WC gives a Sn atom occupying an In lattice site (Sn_In) in In3Ag2RhLa3 in P31m (1/9 substitution) (remark: doubtful: it includes the strain energy of another functional's geometry) a substitution energy E_sub of -0.48 eV.

MS-PBEl gives the In3NAsSb (0 1 0) surface in Cm (8.2 Å thick) an E_vac − E_VBM of 4.86 eV.

SCAN predicts that the antifluorite magnesium methanide (1 1 0) surface (15.3 Å thick) has an E_vac − E_VBM of 4.11 eV.

MVS predicts that the HgMg2Se3 (0 1 0) surface in Cc (12.7 Å thick) has an electron affinity of 3.83 eV.

r2SCAN+rVV10 gives ScSbS3 in P2_1/m a heat of formation of -1.29 eV/atom.

vdW-DF3-opt2 predicts that the AlNiMoTa (1 1 0) surface in F-43m (6.5 Å thick) has an average DOS within approximately ±0.2 eV of the Fermi level of 1.068 states/eV per atom.

r2SCAN+D3(BJ) gives Bi substituting for Se (site 3 of 4) in InGa7Se4S4 in Pm (1 in 8) a calculated largest spacing between adjacent energy levels near the Fermi level of 1.098 eV and a calculated ε(lowest unoccupied) − ε(highest occupied) of 0.000 eV.

PET-OMat-S (machine-learned potential) gives a Mg atom occupying an Ir lattice site (Mg_Ir) in A15 IrTi3 (1/8 substitution) a substitution energy E_sub of 3.38 eV.

DFT (r2SCAN) gives a neutral Se interstitial in Y5SiSe5 in P-1 (33-atom cell) a largest displacement magnitude among host-lattice atoms of 1.144 Å.

DFT (PBEsol) predicts that a vanadium atom occupying a Cu lattice site in Cu3AsS4 in P-43m (1/12 substitution) has a substitution energy E_sub of -1.28 eV.

r2SCAN+SOC gives Heusler AlCu2Hf an average DOS within approximately ±0.4 eV of the Fermi level of 0.284 states/eV per atom.

DFT (r2SCAN) predicts that a neutral Cr vacancy defect (Vac_Cr) (site 2 of 2) in ordered Sr0.5Ca0.5CrO4 in I-4m2 (36 atoms per supercell) has a total spin moment per cell of 6 μ_B and a largest on-site spin moment of 1.412 μ_B.